compound  case  method  remark  result
freestanding (111)-oriented HfO<sub>2</sub> thin film 6 cation layers thick, cut from the ferroelectric orthorhombic Pca2_1 phase  polar axis c, with 1 × (OH⁻ added on the positive face and H⁺ added on the negative face), doped with 1 Al for Hf and 1 interstitial H per 45 Å² cell, dopants in the middle layers  PBEsol on r²SCAN+rVV10 geometries  not checked against measurements; sensitive to the arrangement of H; its sign can depend on which middle layer the dopants took  doping-induced change in the vacuum level difference (positive polar surface minus negative polar surface) -0.21 eV
freestanding (001)-oriented Hf<sub>0.5</sub>Zr<sub>0.5</sub>O<sub>2</sub> thin film 6 cation layers thick, cut from the ferroelectric orthorhombic Pca2_1 phase  polar axis c, Hf and Zr in alternate planes, 1×2 cell, with 2 × (OH⁻ added on the positive face and H⁺ added on the negative face), doped with 1 Ca for Hf and 1 O vacancy per 53 Å² cell, dopants in the outermost cation layer at the polarization's negative face  r²SCAN on r²SCAN+rVV10 geometries  not checked against measurements; sensitive to the arrangement of H  doping-induced change in the vacuum level difference (positive polar surface minus negative polar surface) -0.82 eV
freestanding Hf<sub>0.5</sub>Zr<sub>0.5</sub>O<sub>2</sub> membrane with (-111) faces and 6 cation layers, derived from the monoclinic P21/c polymorph  Hf and Zr in alternate planes, with 2 H2O taken up on each face, doped with 1 Sr for Hf and 1 O vacancy per 44 Å² cell, dopants in the outermost cation layer at the face with the higher vacuum level before doping  r²SCAN on r²SCAN+rVV10 geometries  not checked against measurements; sensitive to the arrangement of H  doping-induced shift in the vacuum-level offset (high-E<sub>vac</sub> side minus low-E<sub>vac</sub> side, as assigned before doping) -0.77 eV
freestanding Hf<sub>0.5</sub>Zr<sub>0.5</sub>O<sub>2</sub> membrane with (001) faces and 6 cation layers, derived from the monoclinic P21/c polymorph  Hf and Zr in alternate planes, 2×1 cell, bare, doped with 1 Ti for Hf per 53 Å² cell, dopants in the middle layers  LDA on r²SCAN+rVV10 geometries  not checked against measurements; its sign can depend on which middle layer the dopants took  doping-induced shift in the vacuum-level offset (high-E<sub>vac</sub> side minus low-E<sub>vac</sub> side, as assigned before doping) 0.05 eV
free-standing (101) slab of tetragonal (P42/nmc) Hf<sub>0.5</sub>Zr<sub>0.5</sub>O<sub>2</sub> with 6 cation layers  indexed on a 3.6 × 3.6 × 5.2 Å cell, Hf and Zr in alternate planes, with 2 H2O taken up on each face, doped with 2 N for O and 1 O vacancy per 45 Å² cell, dopants in the middle layers  LDA on r²SCAN+rVV10 geometries  not checked against measurements; sensitive to the arrangement of H; its sign can depend on which middle layer the dopants took  doping-induced shift in the vacuum-level offset (high-E<sub>vac</sub> side minus low-E<sub>vac</sub> side, as assigned before doping) -0.55 eV
free-standing wurtzite (P6_3mc) ZnO(0001) slab with 7 cation layers  2×2 cell, with 2 × (OH⁻ added on the positive face and H⁺ added on the negative face), doped with 1 In for Zn and 1 N for O per 36 Å² cell, dopants in the outermost cation layer at the polarization's negative face  LDA on r²SCAN+rVV10 geometries  not checked against measurements; sensitive to the arrangement of H  doping-induced change in the vacuum level difference (positive polar surface minus negative polar surface) -0.35 eV
a free-standing (001) film of 6 cation layers cut from polar orthorhombic (Pca21) ZrO2  polar axis c, 1×2 cell, with 2 × (OH⁻ added on the positive face and H⁺ added on the negative face), doped with 2 In for Zr and 1 O vacancy per 53 Å² cell, dopants in the outermost cation layer at the polarization's negative face  r²SCAN on r²SCAN+rVV10 geometries  not checked against measurements; sensitive to the arrangement of H  doping-induced change in the vacuum level difference (positive polar surface minus negative polar surface) -0.09 eV
free-standing wurtzite (P6_3mc) AlN(0001) slab with 7 cation layers  2×2 cell, with 3 × (OH⁻ added on the positive face and H⁺ added on the negative face), doped with 1 Lu for Al per 33 Å² cell, dopants in the outermost cation layer at the polarization's positive face  LDA on r²SCAN+rVV10 geometries  not checked against measurements; includes a lasting rearrangement of the host; sensitive to the arrangement of H  doping-induced change in the vacuum level difference (positive polar surface minus negative polar surface) -0.19 eV
freestanding (001)-oriented Hf<sub>0.5</sub>Zr<sub>0.5</sub>O<sub>2</sub> thin film 6 cation layers thick, cut from the ferroelectric orthorhombic Pca2_1 phase  polar axis c, Hf and Zr in alternate planes, 1×2 cell, with 2 × (OH⁻ added on the positive face and H⁺ added on the negative face), doped with 1 Mg for Hf and 1 O vacancy per 53 Å² cell, dopants in the outermost cation layer at the polarization's positive face  r²SCAN+rVV10  not checked against measurements; sensitive to the arrangement of H  doping-induced change in the vacuum level difference (positive polar surface minus negative polar surface) 0.34 eV
freestanding Hf<sub>0.5</sub>Zr<sub>0.5</sub>O<sub>2</sub> membrane with (-111) faces and 6 cation layers, derived from the monoclinic P21/c polymorph  Hf and Zr in alternate planes, with 2 H2O taken up on each face, doped with 2 Y for Hf and 1 O vacancy per 44 Å² cell, dopants in the outermost cation layer at the face with the higher vacuum level before doping  LDA on r²SCAN+rVV10 geometries  not checked against measurements; sensitive to the arrangement of H  doping-induced shift in the vacuum-level offset (high-E<sub>vac</sub> side minus low-E<sub>vac</sub> side, as assigned before doping) -1.44 eV
freestanding (111)-oriented Hf<sub>0.5</sub>Zr<sub>0.5</sub>O<sub>2</sub> thin film 6 cation layers thick, cut from the ferroelectric orthorhombic Pca2_1 phase  polar axis c, Hf and Zr in alternate planes, with 1 × (OH⁻ added on the positive face and H⁺ added on the negative face), doped with 2 Gd for Hf and 1 O vacancy per 45 Å² cell, dopants in the outermost cation layer at the polarization's negative face  PBEsol on r²SCAN+rVV10 geometries  not checked against measurements; includes a lasting rearrangement of the host; sensitive to the arrangement of H  doping-induced change in the vacuum level difference (positive polar surface minus negative polar surface) 0.71 eV
a free-standing (001) film of 6 cation layers cut from polar orthorhombic (Pca21) Hf0.5Zr0.5O2  polar axis c, Hf and Zr in alternate planes, 1×2 cell, with 2 × (OH⁻ added on the positive face and H⁺ added on the negative face), doped with 2 Ga for Hf and 1 O vacancy per 53 Å² cell, dopants in the middle layers  r²SCAN on r²SCAN+rVV10 geometries  not checked against measurements; the doped film is only metastable; includes a lasting rearrangement of the host; includes a rearrangement of a face; sensitive to the arrangement of H; its sign can depend on which middle layer the dopants took  doping-induced change in the vacuum level difference (positive polar surface minus negative polar surface) -1.11 eV
free-standing (101) slab of tetragonal (P42/nmc) HfO<sub>2</sub> with 6 cation layers  indexed on a 3.6 × 3.6 × 5.2 Å cell, with 2 H2O taken up on each face, doped with 2 Y for Hf and 1 O vacancy per 45 Å² cell, dopants in the middle layers  PBEsol on r²SCAN+rVV10 geometries  not checked against measurements; the doped film is only metastable; sensitive to the arrangement of H; its sign can depend on which middle layer the dopants took  doping-induced shift in the vacuum-level offset (high-E<sub>vac</sub> side minus low-E<sub>vac</sub> side, as assigned before doping) 0.79 eV
free-standing (101) slab of tetragonal (P42/nmc) HfO<sub>2</sub> with 6 cation layers  indexed on a 3.6 × 3.6 × 5.2 Å cell, with 2 H2O taken up on each face, doped with 2 N for O and 1 O vacancy per 45 Å² cell, dopants in the second cation layer at the face with the lower vacuum level before doping  PBEsol on r²SCAN+rVV10 geometries  not checked against measurements; includes the doped film's leaving its phase; sensitive to the arrangement of H  doping-induced shift in the vacuum-level offset (high-E<sub>vac</sub> side minus low-E<sub>vac</sub> side, as assigned before doping) 0.16 eV
freestanding (001)-oriented Hf<sub>0.5</sub>Zr<sub>0.5</sub>O<sub>2</sub> thin film 6 cation layers thick, cut from the ferroelectric orthorhombic Pca2_1 phase  polar axis c, Hf and Zr in alternate planes, 1×2 cell, with 2 × (OH⁻ added on the positive face and H⁺ added on the negative face), doped with 1 Ta for Hf and 1 N for O per 53 Å² cell, dopants in the outermost cation layer at the polarization's positive face  r²SCAN on r²SCAN+rVV10 geometries  not checked against measurements; includes a lasting rearrangement of the host; sensitive to the arrangement of H  doping-induced change in the vacuum level difference (positive polar surface minus negative polar surface) -0.44 eV
freestanding HfO<sub>2</sub> membrane with (-111) faces and 6 cation layers, derived from the monoclinic P21/c polymorph  with 2 H2O taken up on each face, doped with 2 La for Hf and 1 O vacancy per 44 Å² cell, dopants in the outermost cation layer  PBEsol on r²SCAN+rVV10 geometries  not checked against measurements; includes a lasting rearrangement of the host; sensitive to the arrangement of H  change in vacuum-level offset upon doping (face nearer the dopants minus far face) -0.27 eV
a free-standing (111) film of 6 cation layers cut from polar orthorhombic (Pca21) ZrO2  polar axis c, with 1 × (OH⁻ added on the positive face and H⁺ added on the negative face), doped with 1 Al for Zr and 1 interstitial H per 46 Å² cell, dopants in the middle layers  r²SCAN+rVV10  not checked against measurements; sensitive to the arrangement of H; its sign can depend on which middle layer the dopants took  doping-induced change in the vacuum level difference (positive polar surface minus negative polar surface) -0.16 eV
free-standing wurtzite (P6_3mc) GaN(0001) slab with 7 cation layers  2×2 cell, with 3 × (OH⁻ added on the positive face and H⁺ added on the negative face), doped with 1 In for Ga per 35 Å² cell, dopants in the outermost cation layer at the polarization's positive face  PBEsol on r²SCAN+rVV10 geometries  not checked against measurements; sensitive to the arrangement of H  doping-induced change in the vacuum level difference (positive polar surface minus negative polar surface) 0.10 eV
a free-standing (001) film of 6 cation layers cut from polar orthorhombic (Pca21) HfO2  polar axis c, 1×2 cell, with 2 × (OH⁻ added on the positive face and H⁺ added on the negative face), doped with 2 Sm for Hf and 1 O vacancy per 52 Å² cell, dopants in the outermost cation layer at the polarization's negative face  r²SCAN on r²SCAN+rVV10 geometries  not checked against measurements; sensitive to the arrangement of H  doping-induced change in the vacuum level difference (positive polar surface minus negative polar surface) -0.78 eV
freestanding Hf<sub>0.5</sub>Zr<sub>0.5</sub>O<sub>2</sub> membrane with (-111) faces and 6 cation layers, derived from the monoclinic P21/c polymorph  Hf and Zr in alternate planes, with 2 H2O taken up on each face, doped with 1 Si for Hf per 44 Å² cell, dopants in the second cation layer at the face with the higher vacuum level before doping  PBEsol on r²SCAN+rVV10 geometries  not checked against measurements; sensitive to the arrangement of H  doping-induced shift in the vacuum-level offset (high-E<sub>vac</sub> side minus low-E<sub>vac</sub> side, as assigned before doping) -0.63 eV
freestanding Hf<sub>0.5</sub>Zr<sub>0.5</sub>O<sub>2</sub> membrane with (001) faces and 6 cation layers, derived from the monoclinic P21/c polymorph  Hf and Zr in alternate planes, 2×1 cell, bare, doped with 1 La for Hf and 1 interstitial H per 53 Å² cell, dopants in the middle layers  PBEsol on r²SCAN+rVV10 geometries  not checked against measurements; its sign can depend on which middle layer the dopants took  doping-induced shift in the vacuum-level offset (high-E<sub>vac</sub> side minus low-E<sub>vac</sub> side, as assigned before doping) -0.22 eV